compound  space group  system  method  remark  result  experiment
Ta4WRu  P4/mmm, no. 123  -  r²SCAN  -  electronic density of states near the Fermi level (within about 0.2 eV) 0.482 states/eV per atom  -
NaC2O2  P21/c, no. 14  neutral carbon monovacancy (VC) (site 1 of 2), supercell size: 40 atoms, reference: pure elements  SCAN+rVV10  doubtful: it includes the strain energy of another functional's geometry  formation enthalpy 1.0 eV  -
Ni2CuAl  I-4m2, no. 119  -  OFR2  -  electronic density of states near the Fermi level (within about 0.4 eV) 0.716 states/eV per atom  -
NbMo4Pt2Cu  P-4m2, no. 115  neutral molybdenum-on-niobium antisite (MoNb), 32-atom host supercell  r²SCAN  -  average outward breathing displacement of the defect's nearest neighbours -0.015 Å; maximum atomic displacement in the host lattice 0.026 Å  -
ZrTa2AlC4  P1, no. 1  -  N12  -  electronic density of states near the Fermi level (within about 0.4 eV) 0.192 states/eV per atom  -
Sr3InRhO6  R-3c, no. 167  -  GGA-PBEsol  -  calculated largest energy gap near the Fermi level 1.497 eV; calculated occupied-unoccupied gap 1.497 eV  -
Mg2YCu2Ge2  R-3m, no. 166  tin substituting for germanium (SnGe), substituted fraction x = 1/8  mTASK  -  electronic density of states near the Fermi level (within about 0.4 eV) 0.161 states/eV per atom  -
Pd5SnSe  P4/mmm, no. 123  neutral selenium monovacancy (VSe), supercell size: 28 atoms, reference: pure elements  SevenNet-0 (machine-learned potential)  -  formation enthalpy 1.7 eV  -
Pd3Ni2(010) surface  C2/c, no. 15  13.1 Å slab  GGA-PBEsol  -  E_vac − EF 4.7 eV  -
rutile (titania)  -  cobalt substituting for titanium (CoTi), substituted fraction x = 1/16  LDA+U  -  calculated largest energy gap near the Fermi level 1.045 eV; calculated occupied-unoccupied gap 0.026 eV  undoped TiO2 (rutile, P42/mnm): band gap 3.0 eV (direct)
CaPd12  P6/mmm  Cd substituting for Pd (15-fold site), 8.33% Cd  HSE06  doubtful  electronic density of states near the Fermi level (within about 0.4 eV) 0.715 states/eV per atom  -
Ta4Nb3VW4Mo4  Amm2, no. 38  -  r²SCAN  -  mean atomic volume 16 Å3/atom  -
IrB  P4/nmm  -  r²SCAN  -  electronic density of states near the Fermi level (within about 0.2 eV) 0.297 states/eV per atom; average electron speed at the Fermi level 5.659 10⁵ m/s  -
V2Sn(110) surface  I4/mmm, no. 139  11.4 Å slab  PET-OMat-S (machine-learned potential)  -  surface energy 1.3 J/m²  -
Ga2Se2Te  I41md, no. 109  mercury substituting for gallium (HgGa), substituted fraction x = 1/16  HISS  -  calculated largest energy gap near the Fermi level 2.361 eV; total spin moment per cell 1 μ_B; maximum spin magnetic moment on a single atom 0.293 μ_B  -
Sc5PS4(010) surface  Immm, no. 71  10.3 Å slab  r²SCAN  -  surface energy 0.7 J/m²  -